First-principles data

compound & symmetry & system & method & remark & result \\
\hline
Co & Fm$\bar{3}$m & {100}-microfaceted close-packed step (A step) on the (111) surface, unreconstructed, one layer high, from the vicinal (335) surface with terraces 7.8 Å wide & RPBE on rescaled PBEsol geometries & such dipoles came out smaller than the few measured ones & step dipole moment per repeat unit (positive when it reduces the work function) 0.196 D \\
quartz (SiO$_2$) & P3$_2$21 & S$_\text{O}$-Sn$_\text{Si}$, net spin 1 μB at charge +3 and 0 μB at charge +2, in a metastable form at charge +3 & DD-r2SCAN & it has rearranged away from the named sites; one charge is never the lowest (negative U); an unsure charge correction & configuration coordinate displacement ΔQ for the +3/+2 transition 4.08 amu^½ Å; ΔR$_{max}$ between charge states +3 and +2 0.30 angstrom \\
GaAs(110), with one OH on each top Ga and one H on each top As & - & C atom (in C2H5Zn; bonded to 2 H, C and Zn) of the adsorbed product of the step O-H* + ZnEt2 → O-ZnEt* + C2H6, coverage 0.74 per nm² & r2SCAN+rVV10 & the surface is metastable, as it has a lower form; the product may have lower forms & interatomic distance between bonded C and H atoms 1.09 angstrom; C–C bond length 1.53 angstrom; interatomic distance between bonded C and Zn atoms 1.94 angstrom; z − z(top heavy atom of the adsorbate-free surface) 2.4 angstrom \\
the reaction SiCH3* + H* → CH4* + Si* on Si-terminated tetragonal MoSi2(112) precovered with 14.5 O per nm² & - & 1.24 nm² cell & r2SCAN+rVV10//rev-vdW-DF2 & the same calculation in rev-vdW-DF2 missed its lab check on clean surfaces' barriers; the surface itself rearranges; the layer rearranges into a higher form than its reference, and a lower one may exist; the layer has a lower arrangement that the search missed; may include a further rebuilding of the surface & reverse activation barrier from the separately adsorbed products 1.61 eV \\
a 4-atom Mo cluster on bare monoclinic WO3(001) & - & lowest heaped or upright form & r2SCAN+rVV10 & may include a change of the surface itself & shortest Mo-Mo bond length in the cluster 2.18 angstrom; shortest distance to a surface O atom 2.00 angstrom; net Bader charge of the cluster 2.50 e; total Hirshfeld spin moment of the cluster 0.8 Bohr magnetons; energy to detach the cluster from the support with its shape held frozen (positive if bound) 9.33 eV \\
an N vacancy with added H near the interface of SiO2 on GaN(1-100) & - & 0.5 Å into the GaN from interface 1 & r2SCAN meta-GGA & one site in one model; includes a wider rearrangement of the stack; its depth differs with its charge; the same calculation in HSE06 missed its lab check & thermodynamic charge-state transition energy (+2/+1) from the valence band top of GaN 1.72 eV; thermodynamic charge-state transition energy (+1/0) from the valence band top of GaN 1.91 eV \\
(0001) surface of β-Si$_3$N$_4$ terminated by NH$_2$ (6.0 nm⁻²) and NH (6.0 nm⁻²) & - & etch step (*N)2(*NH)SiH + HF(g) → (*N)2SiHF···*NH2 (HF adding across the Si-N back bond (to *NH)), 1.50 nm² cell & r2SCAN+rVV10 & this method missed its lab check on barriers; a higher saddle may lie on the way & energy barrier from the adsorbed reactants to the transition state 1.19 eV \\
amorphous In-Ga-Zn oxide (In:Ga:Zn = 2:1:3) & - & In atom (with a share of the trapped electrons; neighbours O at 2.07, 2.21, 2.27 and 2.46 Å; nearest metal Zn at 2.55 Å; 1.76 Å from the defect) at an O vacancy (charge 0; the missing O was bonded to 1 In and 2 Zn; nearest metals Zn at 1.2 Å, In at 1.8 Å, Zn at 2.5 Å, Zn at 3.3 Å and Zn at 3.3 Å) & r2SCAN meta-GGA & a learned potential made the glass & increase in s-electron count within the atomic sphere relative to the same atom without the defect 0.12 \\
one W atom on free-standing monolayer 1T-TiS2 with one S vacancy in the upper face & - & - & RPBE on r2SCAN+rVV10 geometries & not checked against measurements; a lower path may be missing; a trap on the path costs more to leave; assumes that the spin changes freely & energy barrier for penetration through the sheet from above, measured from the landing site 0.80 eV; E$_b$(bottom→top) through the sheet, referenced to the landing site 1.13 eV \\
the 180° domain wall on (010) in polar orthorhombic (Pca21) HfO2 & - & with the tetragonal pattern reversed and the polar layers in register, which is locally Pbca, at +2% biaxial strain across the polar axis & LDA on r2SCAN+rVV10 geometries & not checked against measurements & DW energy -4.2 mJ/m² \\
amorphous 1:4:1 indium-gallium-zinc oxide & - & Ga atom (bonded to 4 O at 1.83 to 1.89 Å), defect-free, quenched sample 7 & r2SCAN meta-GGA & such values missed their lab check; a learned potential made the glass & ⁷¹Ga C_Q 7.4 MHz; quadrupole asymmetry parameter η 0.71 \\
amorphous ternary oxide containing indium and zinc in a mole ratio of 1 to 5 & - & O atom (bonded to 1 In and 3 Zn; 2.85 Å from the defect) at interstitial H (charge -1; as H on metal; nearest metals Zn at 1.7 Å, Zn at 1.7 Å, Zn at 1.7 Å, Zn at 3.3 Å and Zn at 3.4 Å) & r2SCAN meta-GGA & such values missed their lab check; a learned potential made the glass; usually not the lowest form at this charge & C_Q(¹⁷O) -1.19 MHz; quadrupole asymmetry parameter η 0.53 \\
an O vacancy with added NH near the interface of orthorhombic HfO2(100) on amorphous SiO2 & - & 0.3 Å into the orthorhombic HfO2 from interface 1 & HISS & one site in one model; includes a wider rearrangement of the stack; not checked against measurements & E$_{bind}$ (>0 = bound) relative to free NH•, charge +1 before and after 4.54 eV \\
an extra Ir atom in amorphous CaMgSi2O6 & - & charge +1, mean over cells & PBEsol on r2SCAN geometries & not checked against measurements; a learned potential made the glass & overall barrier to travel 10 Å from the most stable position 3.01 eV \\
amorphous 1:2:1 indium-gallium-zinc oxide & - & O atom (bonded to 2 In and 1 Ga; 2.93 Å from the defect) at interstitial H (charge -1; as H on metal; nearest metals Ga at 1.5 Å, Ga at 2.6 Å, Ga at 2.8 Å, Ga at 3.4 Å and Zn at 3.4 Å) & r2SCAN meta-GGA & such values missed their lab check; a learned potential made the glass; usually not the lowest form at this charge; includes a lasting rearrangement of the glass; the sign means little, as η is near 1 & C_Q(¹⁷O) 4.22 MHz; quadrupole asymmetry parameter η 0.91 \\
regular Si-O bond near the interface of HfO2/nitrided SiO2 on Si(001) & - & 1.4 Å into the amorphous SiO2 from interface 2, the first interface of SiO2 with HfO2, total charge 0, reaction: Si-O + H2 → Si-H + H-O & HISS & one path at one site in one model; an end point may not be fully relaxed; the reactants have a lower arrangement; not checked against measurements & initial-state energy, E$_{IS}$, with the lone neutral site and H$_2$ in the gas phase as the energy zero 0.15 eV \\
amorphous In-Ga-Zn oxide (In:Ga:Zn = 3:1:1) & - & O atom (bonded to 3 In and 1 Zn; 2.56 Å from the defect) at an O vacancy with one H 2.2 Å away (charge -1; as H on metal; the missing O was bonded to 4 In; the metals nearest to the vacant site are In at 1.8 Å, In at 2.0 Å, In at 2.4 Å, In at 2.6 Å and In at 3.7 Å) & r2SCAN meta-GGA & not checked against measurements; a learned potential made the glass; it may ionize in a larger cell; metals trap two of the electrons, and in HSE06 such forms are almost never as stable as charge +1; without the cell's charged background, about 0.2 eV higher per unit of positive charge; with the core hole its sign may differ & O 1s binding energy shift in the initial-state approximation, relative to the O mean in the pristine film 0.14 eV; change in the atom's initial-state O 1s binding energy on introducing the defect 0.21 eV \\
the aqueous cleavage of the Si-O bond of Si(OH)3-OAs(OH)2 (a cluster model of arsenic-doped oxide) by HF2⁻ with NH4⁺ & - & 3 further explicit waters, etchant at 1 mol/L, its parts already together, associative path & LC-ωPBE-D3(BJ)/SMD//B3LYP-D4 & this method missed its lab check; in ωB97M-V/SMD it lies below a neighboring minimum, so is no barrier from that side & Gibbs energy ΔG of the Si–O bond-breaking transition state TS3 at 25 °C referenced to infinitely separated reactants 33.3 kJ/mol \\
ZrSSe (Se-Zr-S upward) on SnSe$_2$, AbC BaC stacked heterobilayer & - & sites lettered from the bottom, anions in capitals, strained to a common lattice & optB86b-vdW & not checked against measurements; sensitive to the choice of valence shells & stacking energy with respect to AbC AcB -11.27 meV per unit cell; van der Waals gap (distance between facing atomic planes) 3.014 angstrom \\
6L WS$_2$ stack with AbA BcB CaC BcB CaC BcB stacking & - & sites lettered from the bottom, anions in capitals & rev-vdW-DF2 & not checked against measurements & VBM relative to the vacuum level above -5.314 eV; vacuum-aligned CBM (top-side vacuum reference) -4.261 eV \\
the reaction Ir(C2H4)2(Cp)* → Ir(C2H4)(Cp)* + C2H4* on Ir(211) precovered with 4.4 CO per nm² & - & 1.82 nm² cell & optB88-vdW//rev-vdW-DF2 & the same calculation in rev-vdW-DF2 missed its lab check on clean surfaces' barriers; the barrier may be far too high, as the path may not begin at the reactant's lowest pose; any barrier to entering the layer is left out & apparent activation barrier, referenced to the gas-phase reactant -2.63 eV \\
MgCp2 adsorbed on bare θ-TaN(0001), ending in Ta & - & coverage 1.12 per nm², intact & rev-vdW-DF2 & partly dissociated, with a bond stretched by over 18%; the surface is metastable, as it has a lower form; at best metastable, as a reacted form is lower in r2SCAN+rVV10 & d$_{min}$(C_ads-Ta_surf) 2.09 angstrom \\
H$_2$ on the clean Ti-terminated TiN(111) surface & - & coverage 1.08 per nm², intact & r2SCAN+rVV10 & the slab's magnetism is unchecked; the slab's magnetism is probably much exaggerated; at best metastable, as a reacted form is lower in r2SCAN+rVV10 & total Bader charge summed over the adsorbate atoms, net of nuclear charge -0.31 e; work function shift upon adsorption -0.15 eV; modulus of the adsorbate's Hirshfeld-projected spin magnetic moment 0.06 Bohr magnetons \\
gaseous Ru(cod)(CO)2 & - & name: dicarbonyl(1,5-cyclooctadiene)ruthenium & binary-encounter-Bethe (BEB) theory on G0W0 levels//ωB97X-D3(BJ) & not checked against measurements & peak total electron-impact ionisation cross-section 35.0 Å²; electron ionization (EI) cross-section peak energy 74 eV \\